At the DFT (r2SCAN) level, Ca7Mn16BeAs16 in Pm shows an enthalpy of formation of -0.82 eV atom⁻¹.